Calculated properties

Compound  Symmetry  System  Method  Result
hexagonal SnSbF  P-6m2  pressurized to 2 GPa  DFT (PBEsol)  density of states N(E) averaged over approximately EF ± 0.2 eV 0.460 states/eV per atom; mean magnitude of the group velocity on the Fermi surface 7.148 10⁵ m/s
MgP2SnS6  -  sheet, -0.8% biaxial strain in its plane  GLLB-SC  theoretical Eg^dir 3.580 eV